Computed values

With PBE, we obtain for sodium chlorostannate (Na2SnCl6) (P4/mnc) a hole effective mass (harmonic mean over directions) of 2.595 m_0.